SiC (P3m1), +2% uniaxial strain along [1-100] by DFT-LDA → electron effective mass m* 0.36 m_e [expt.: unstrained SiC (α, wurtzite, P63mc): electron mass = 0.6 m_e]
Sr4SeTe3 (Cmmm), -2.4% uniaxial strain along [100] by PBEsol+D3 (remark: doubtful) → electron effective mass m* 0.35 m_e
InGaZnO4 (R3m), +3% shear strain between [11-20] and [1-100] by r2SCAN meta-GGA → electron effective mass m* 0.22 m_e [expt.: unstrained InGaZnO4 (amorphous): electron mass = 0.34 m_e]
Se2S (P2_1) by HSE06+D3 (remark: doubtful) → electron effective mass m* 0.64 m_e
BeNa2GeO4 (I-4) by HSE06 hybrid DFT → electron effective mass m* 0.43 m_e
CsLiTeBr4Cl2 (C2), at 8 GPa by GGA-PBEsol (remark: doubtful) → electron effective mass m* 0.92 m_e
TlYbO2 (R-3m) by SCAN+rVV10 → electron effective mass m* 0.59 m_e
BiInSe2Te (R-3m) by r²SCAN+D3(BJ) → electron effective mass m* 0.26 m_e
C5H8N4O4 (Cc), at 4 GPa by HSE06+D3(BJ) → electron effective mass m* 3.35 m_e
In3GaSe3S (Cm) by v2-sregTM → electron effective mass m* 0.15 m_e
Sc2Si4O11 (P-1), +1.6% uniaxial strain along [100], other dimensions held by DFT-LDA → electron effective mass m* 1.82 m_e
SbCl5 (P6_3/mmc), at 1 GPa by r²SCAN+D4 → electron effective mass m* 0.38 m_e
CdS (R3m), -1.5% uniaxial strain along [1-100] by DFT-LDA → electron effective mass m* 0.12 m_e [expt.: unstrained CdS (phase not stated): electron mass = 0.21 m_e (averaged effective mass)]
CsIF6 (R-3m) by r2SCAN meta-GGA (remark: doubtful) → electron effective mass m* 2.21 m_e
Cu4InGaAl2S8 (Amm2), -1% uniaxial strain along [100] by r2SCAN meta-GGA → electron effective mass m* 0.22 m_e
PbGeSi4N8 (I-4), +1.5% shear strain between [100] and [001] by GGA-PBEsol → electron effective mass m* 0.40 m_e
Ga3Al5P7As (R3m), +1.5% biaxial strain in the (0001) plane, other dimensions held by r2SCAN meta-GGA → electron effective mass m* 0.38 m_e
face-centered cubic Ar, at 2 GPa by rVV10 → electron effective mass m* 0.48 m_e [expt.: Ar (solid, Fm-3m) at ambient pressure: electron mass = 0.45 m_e (from Wannier series of methyl iodide impurity, impurity absorption spectra)]
C5H10N10O2 (P-1), at 2 GPa by rVV10 (remark: doubtful) → electron effective mass m* 4.90 m_e
C3H6N8 (P-1) by DFT-LDA (remark: doubtful) → electron effective mass m* 4.35 m_e
Li2AgF3 (P-3m1), at 4.5 GPa by GGA-PBEsol (remark: doubtful: two programs disagree under PBEsol) → electron effective mass m* 1.10 m_e
Cs2TlCl5 (I4mm), -0.75% uniaxial strain along [110] by r2SCAN meta-GGA → electron effective mass m* 0.69 m_e
pyrite PtN2, -1.6% biaxial strain in the (001) plane by HISS → electron effective mass m* 0.61 m_e
C6H23N3NiO7Se (P-1) by r²SCAN+rVV10 → electron effective mass m* 3.39 m_e
Ba2OTe (P4/nmm), -3% biaxial strain in the (001) plane by GAM → electron effective mass m* 0.39 m_e
hafnon (HfSiO4), -1.5% uniaxial strain along [110] by r2SCAN meta-GGA (remark: doubtful) → electron effective mass m* 1.64 m_e
K2NiF4-type Ca2SiO4, at 4 GPa by HSE06 hybrid DFT → electron effective mass m* 0.59 m_e
La2CCl2 (P-3m1) by rVV10 → electron effective mass m* 0.54 m_e
alpha-WO3 (P4/nmm), +4.5% shear strain between [100] and [001] by GGA-PBEsol (remark: doubtful) → electron effective mass m* 0.24 m_e [expt.: unstrained WO3 (P21/c): electron mass = 0.9 m_e (298 K, approximate value)]
MoCl6 (P-31m), at 2 GPa by HSE06+D3 → electron effective mass m* 0.96 m_e
B7NP6 (I-4m2), +3% biaxial strain in the (001) plane, other dimensions held by r²SCAN-L → electron effective mass m* 0.37 m_e
Pb2Zn2Se3Te (P3m1) by GGA-PBEsol → electron effective mass m* 0.55 m_e